Simulation summary

## TlRh (P63/mmc)
DFT (r2SCAN) results
shear elastic modulus: 27 GPa
tensile modulus: 75 GPa

## CsTiNbO5 (Pnma)
r2SCAN+rVV10 results
volume: 15.2 Å³/atom

## rocksalt CsF
hybrid DFT (HSE06) results
formation energy per atom: -2.70 eV atom⁻¹
experiment: formation enthalpy -553.5 kJ/mol, or -2.868 eV/atom (cubic, 298 K)

## TaNi2P (Pnma)
DFT (r2SCAN) results
net magnetic moment μ: 0.00 μ_B/atom

## Gd2NF2 (P-3m1)
DFT (r2SCAN) results
ρ: 8.29 g/cm³
energy relative to competing phases: 77 meV/atom
cohesive energy per atom: 5.91 eV atom⁻¹
DOS at the Fermi level: 0.34 per eV per atom

## MnBr2·2H2O (C2/m)
r2SCAN+rVV10 results
volume: 14.2 Å³/atom

## RbCrF3 (P3121)
r2SCAN+U results
ρ: 4.25 g/cm³

## BiCs2F6 (Fm-3m)
DFT (r2SCAN) results
formation energy per atom: -2.62 eV atom⁻¹